[HSE06 hybrid DFT] Cu2InAlO4 [#12]: theoretical minimum vertical band gap = 2.787 eV
[rev-vdW-DF2] SnSSe, isolated sheet: theoretical minimum vertical band gap = 0.839 eV
[GW (G0W0@PBE)] TlPbBr3 [Pm-3m]: theoretical minimum vertical band gap = 2.278 eV
[PBE0@PBE] Mo2S3Se [#156], ε_biax = -1.5% in the (0001) plane: theoretical minimum vertical band gap = 2.854 eV
[HSE06 hybrid DFT] germanium monoxide (GeO), isolated sheet: theoretical minimum vertical band gap = 3.327 eV
[rev-vdW-DF2] sulfur monochloride (SCl) [#41]: theoretical minimum vertical band gap = 2.411 eV
[DFT (PBE)] InGa7P5As3 [#8], uniaxial strain ε = -1% along [010]: theoretical minimum vertical band gap = 0.752 eV
[DFT (PBEsol)] zircon-type yttrium arsenate [#141]: theoretical minimum vertical band gap = 3.793 eV